* Sn3Se4Te2 (space group P-6m2): r2SCAN+D3(BJ) density 6.008 g/cm3, nearest-neighbor distance averaged over all atoms 2.790 Å, unit-cell edge length a 4.074 Å, unit-cell parameter c 17.83 Å, mean Sn-site bond distance (CN = 6) 2.938 Å
* Sc4Sb2BiP (space group P-3m1): HSE06 hybrid DFT N(E) within ~0.2 eV of E_F 0.166 states/eV per atom
* Ti4Ir2Co4NiPtAl4 (space group I-42m, #121), -2% uniaxial strain along [001]: DFT (PBEsol) atomic volume 13 A^3/atom
* C20H16Br2 (space group P-1, #2), +1.6% biaxial strain in the (001) plane: HSE06+D3 maximum first-shell H–neighbour separation r_max 1.086 Å, perpendicular strain ε_⊥ along the (001) normal -1.235 %